Kr + Lu system (two neutral atoms in free space), lowest electronic state found, relative to the separate atoms by scalar-relativistic Hartree-Fock (remark: not checked against measurements) → V(r = 2.4 Å) 2.019 eV, V(r = 2.6 Å) 1.267 eV, V(r = 2.8 Å) 0.837 eV, V(r = 3 Å) 0.549 eV, V(r = 3.25 Å) 0.331 eV, V(r = 3.5 Å) 0.198 eV
Cr + Kr system (two neutral atoms in free space), lowest electronic state found, relative to the separate atoms by scalar-relativistic ωB97M-V (remark: not checked against measurements) → V(r = 1.2 Å) 54.08 eV, V(r = 1.3 Å) 36.37 eV, V(r = 1.4 Å) 24.69 eV, V(r = 1.5 Å) 16.81 eV, V(r = 1.6 Å) 11.46 eV, V(r = 1.8 Å) 5.327 eV
Al + Mo system (two neutral atoms in free space), lowest electronic state found, relative to the separate atoms by scalar-relativistic r2SCAN (remark: not checked against measurements) → V(r = 1.1 Å) 66.71 eV, V(r = 1.2 Å) 43.28 eV, V(r = 1.3 Å) 27.89 eV, V(r = 1.4 Å) 17.96 eV, V(r = 1.5 Å) 11.49 eV, V(r = 1.6 Å) 7.242 eV
Mn + Rb system (two neutral atoms in free space), lowest electronic state found, relative to the separate atoms by scalar-relativistic LDA (remark: not checked against measurements) → V(r = 3.25 Å) -0.340 eV, V(r = 3.5 Å) -0.296 eV
Ni + Nb system (two neutral atoms in free space), lowest electronic state found, relative to the separate atoms by scalar-relativistic ωB97M-V (remark: not checked against measurements) → V(r = 0.6 Å) 1005.0 eV, V(r = 0.7 Å) 539.6 eV, V(r = 0.8 Å) 301.4 eV, V(r = 0.9 Å) 175.6 eV, V(r = 1 Å) 104.9 eV, V(r = 1.1 Å) 62.90 eV
an isolated pair of neutral Ge and Ru atoms, lowest electronic state found, relative to the separate atoms by scalar-relativistic r2SCAN (remark: not checked against measurements) → V(r = 1.3 Å) 36.15 eV, V(r = 1.4 Å) 21.30 eV, V(r = 1.5 Å) 11.86 eV, V(r = 1.6 Å) 5.539 eV, V(r = 1.8 Å) -0.917 eV, V(r = 2 Å) -3.149 eV
W + Tl system (two neutral atoms in free space), lowest electronic state found, relative to the separate atoms by scalar-relativistic ωB97M-V (remark: not checked against measurements; lacks spin-orbit coupling, which matters here) → V(r = 2 Å) 4.768 eV, V(r = 2.2 Å) 0.972 eV, V(r = 2.4 Å) -0.791 eV, V(r = 2.6 Å) -1.524 eV
O + Hf system (two neutral atoms in free space), lowest electronic state found, relative to the separate atoms by scalar-relativistic CCSD(T) (remark: not checked against measurements; lacks spin-orbit coupling, which matters here) → V(r = 1.4 Å) -3.882 eV, V(r = 1.5 Å) -6.718 eV
He + Se system (two neutral atoms in free space), lowest electronic state found, relative to the separate atoms by scalar-relativistic r2SCAN (remark: not checked against measurements) → V(r = 0.7 Å) 55.97 eV, V(r = 0.8 Å) 32.91 eV, V(r = 0.9 Å) 19.60 eV, V(r = 1 Å) 11.92 eV, V(r = 1.1 Å) 7.492 eV, V(r = 1.2 Å) 4.939 eV
N + Kr system (two neutral atoms in free space), lowest electronic state found, relative to the separate atoms by scalar-relativistic PBE0 (remark: not checked against measurements) → V(r = 1.5 Å) 4.999 eV, V(r = 1.6 Å) 3.752 eV, V(r = 1.8 Å) 2.649 eV, V(r = 2 Å) 1.959 eV, V(r = 2.2 Å) 1.040 eV, V(r = 2.4 Å) 0.533 eV
Mn + Ge system (two neutral atoms in free space), lowest electronic state found, relative to the separate atoms by scalar-relativistic ωB97M-V (remark: not checked against measurements) → V(r = 0.25 Å) 8479.5 eV, V(r = 0.3 Å) 5510.3 eV, V(r = 0.35 Å) 3793.5 eV, V(r = 0.4 Å) 2601.3 eV, V(r = 0.45 Å) 1794.0 eV, V(r = 0.5 Å) 1272.1 eV
an isolated pair of neutral Cs and Tl atoms, lowest electronic state found, relative to the separate atoms by scalar-relativistic PBE0 (remark: not checked against measurements) → V(r = 0.4 Å) 9321.9 eV, V(r = 0.45 Å) 6550.7 eV, V(r = 0.5 Å) 4764.0 eV, V(r = 0.6 Å) 2668.6 eV, V(r = 0.7 Å) 1554.9 eV, V(r = 0.8 Å) 954.2 eV